Computed values

Q: What does HSE06 on r²SCAN geometries give for an In atom (bonded to 5 O; 3.65 Å from the defect) at an O vacancy holding two H (charge +2; as one H on metal and a hydroxyl; the missing O was bonded to 2 In and 1 Ga; nearest metals Ga at 1.9 Å, In at 2.2 Å, In at 2.2 Å, In at 3.4 Å and In at 3.7 Å) in a-InGaO (In:Ga = 2:1) (remark: such values missed their lab check, which had only other elements; a learned potential made the glass)?
A: The ¹¹⁵In C_Q is 337 MHz.

Q: What does r²SCAN give for a Be–Ti defect pair (Be(Al)–Ti(Al)) in wurtzite AlN in P6_3mc (charge +1, Cs symmetry, atom: the defect's Be, with 3 N as neighbours)?
A: The single-atom spring constant k_max along the stiffest direction with all other atoms clamped is 14.8 eV/Å², the self-force constant along the middle principal axis with the rest of the lattice frozen is 11.4 eV/Å² and the self-force constant along the softest principal axis with the rest of the lattice frozen is 6.77 eV/Å².

Task: estimate the rev-vdW-DF2 result for H2O on η2-CuAl(001), Al/Cu termination, axes chosen so that b < c < a (remark: this method missed its lab check).
Answer: chemisorption or physisorption energy (negative if bound) -0.76 eV

Task: estimate the ωB97M-V/SMD//B3LYP-D4 result for the aqueous cleavage of the Ti-O bond of Ti(OSiH3)2(OH)-OSiH3 (a cluster model of a silicate of Ti) by HF with H3O⁺ (3 further explicit waters, etchant at 1 mol/L, its parts already together, a path on which the metal first binds the new group) (remark: this method missed its lab check; in ωB97M-V/SMD it lies below a neighboring minimum, so is no barrier from that side; includes the metal's uptake of water; the metal may hold too few waters; forms with a further bridge, which can be much lower, were left out).
Answer: G(TS2) − G(separated reactants) for H transfer at 25 °C -31.3 kJ mol⁻¹

Task: estimate the r²SCAN with half a core hole result for a random O atom in low-density amorphous InGaZnO4 (5.53 g/cm³) (defect-free) (remark: such values missed their lab check; a learned potential made the glass).
Answer: arithmetic mean of the oxygen K-edge onsets of 64 sites (defined at 0.25 Mb, 1 eV spectral broadening, energy axis calibrated with the measured ZnO peak) 532.03 eV, 64-site minimum of the O K-shell photoabsorption threshold E_th (0.25 Mb crossing, 1 eV smearing, calibrated to the experimental ZnO peak position) 530.55 eV, upper end of the range of oxygen K-edge onsets across 64 sites (defined at 0.25 Mb, 1 eV spectral broadening, energy axis calibrated with the measured ZnO peak) 533.04 eV, O K-edge NEXAFS onset scatter (1σ, N = 64 sites) 0.51 eV, onset energy of oxygen K-shell absorption (0.25 Mb crossing, 1 eV spectral broadening, calibrated with the measured ZnO peak, average of the 5 atoms with bonds to 2 Ga and 1 Zn) 532.56 eV and onset energy of oxygen K-shell absorption (0.25 Mb crossing, 1 eV spectral broadening, calibrated with the measured ZnO peak, average of the 5 atoms with bonds to 1 Ga and 2 Zn) 532.35 eV

Q: What does PBEsol + harmonic transition-state theory on rescaled r²SCAN geometries and vibrations give for diffusion of interstitial P in Nb1 Si2 in P6_222 (on the way P takes a site of Si and pushes that atom out, in the fastest direction, along [001]) (remark: not checked against measurements; one saddle of the network is mostly a move of host atoms, with an assumed prefactor; most of the impurity would be trapped at vacancies, so a measured diffusivity would be lower)?
A: The log10 of the diffusion coefficient in m²/s at 100 °C is -15.3, the log10 of the diffusion coefficient in m²/s at 400 °C is -11.3, the log10 of the diffusion coefficient in m²/s at 800 °C is -9.5, the diffusion E_a (local Arrhenius slope, 400 °C) is 0.65 eV and the log₁₀[D₀/(m² s⁻¹)] at 400 °C is -6.4.

Task: estimate the HSE result for amorphous gallium zinc oxide (Ga:Zn = 5:1 in atomic ratio) with interstitial oxygen (at a site where it rests at charge 0 as a peroxide ion, with O bonded to Ga at 1.90 Å, Ga at 2.23 Å, Zn at 2.36 Å, and O bonded to Ga at 1.96 Å, Ga at 2.08 Å, Fermi level at the conduction band minimum, against ½O2) (remark: a learned potential made the glass; not checked against measurements, and a related check on crystals missed; one site in one model; a lower form exists).
Answer: charged-state formation energy (q = -2) -2.39 eV

Task: estimate the TASK result for a near-interfacial O_i defect in the SiO2-on-4H-SiC(11-20) structure (0.8 Å into the amorphous SiO2 from interface 1, bonded to 2 Si at charge +1, bonded to 2 Si at charge -2) (remark: one site in one model; shallow levels aren't counted; its rebonding leaves an atom further out short of a bond; the defect moves or rebonds away from this site; its depth differs with its charge).
Answer: trap charge state in equilibrium with E_F at E_v of 4H-SiC -1 e and stable charge state for E_F at the 4H-SiC conduction band minimum -2 e

Q: What does r²SCAN give for an O atom (of a hydroxyl; neighbours Ga at 1.88 Å (which has 4 O), Ga at 2.02 Å (5 O); H at 0.975 Å; 0.97 Å from the defect) at interstitial H (charge -1; as a hydroxyl; nearest metals Ga at 2.4 Å, Ga at 2.4 Å, In at 3.0 Å, In at 3.0 Å and Zn at 3.3 Å) in amorphous multicomponent oxide with In, Ga and Zn cations in a mole ratio of 3:1:1 (remark: such values missed their lab check; a learned potential made the glass; metals trap two of the electrons, and in HSE06 such forms are almost never as stable as charge +1; includes a lasting rearrangement of the glass; the sign means little, as η is near 1)?
A: The electric quadrupole coupling constant C_Q of the O-17 nucleus is 6.68 MHz and the η (EFG) is 0.84.

Task: estimate the LDA on r²SCAN+rVV10 geometries result for the short-circuited Ru/wz-AlN/Ru heterostructure with all layers (0001)-oriented (8 cation planes thick, hcp Ru strained to fit the film, abrupt single-domain model, with 1/3 N added for each outermost cation at its top interface, polarized toward the top interface) (remark: not checked against measurements; includes any change in the interface's reconstruction).
Answer: ΔE vs. the stoichiometric interface (ref. N2, 0 K, uncorrected) -1.49 eV per N added

Q: What does r²SCAN+rVV10 give for a vacuum-separated HfO2 (-111) slab containing 6 cation layers and constructed from the monoclinic structure (space group P21/c) (with 2 H2O taken up on each face, doped with 2 Al for Hf and 1 O vacancy per 44 Å² cell, dopants in the outermost cation layer) (remark: not checked against measurements; includes a lasting rearrangement of the host)?
A: The site-averaged aluminum effective coordination number is 4.5, the mean aluminum bond length ⟨d⟩ is 1.819 angstrom, the average atoms-in-molecules (AIM) charge on aluminum is 2.50 e, the distance between the two closest Al atoms is 2.60 angstrom, the distance from the O vacancy to the nearest Al atom is 2.31 angstrom and the mean change of the bond vectors well away from the dopants is 0.00 angstrom.

Task: estimate the harmonic transition-state theory on rev-vdW-DF2 result for the dissociation of adsorbed Co(CO)3(NO) into adsorbed Co(CO)2(NO) and CO on Si-terminated CoSi2(111) with 5.4 preadsorbed Co atoms per nm² (1.12 nm² cell) (remark: this method missed its lab check on clean surfaces' barriers; no saddle was found on the path; may be too fast, as any rise to the separated fragments isn't counted).
Answer: log10 of the reaction probability per incident gas molecule at 300 °C 0.0